DFT results

According to r2SCAN+rVV10, the reaction O-Cu(hfac)* + H2 → O-CuH* + Hhfac (co-reactant's ligand exchange; following O-H* + Cu(hfac)2 → O-Cu(hfac)* + Hhfac; the grafted Cu is bonded to one O of the surface) on SiO2(101) surface (α-cristobalite) bearing 4.9 OH/nm² as single silanols (slab model with a 1.63 nm² lateral cell) (remark: not checked against measurements) has a reactant adsorption energy (negative if bound) of -0.22 eV, an overall reaction energy, from separated reactants to separated products of 1.55 eV, a pre-desorption reaction energy, from separated reactants to adsorbed products of 0.84 eV and an energy required to desorb the gaseous product of 0.71 eV.